GFN1-xTB (tight binding) predicts that 6H-silicon carbide (initial space group P63mc) has a total-energy difference E − E_R3m of -0.85 meV atom⁻¹.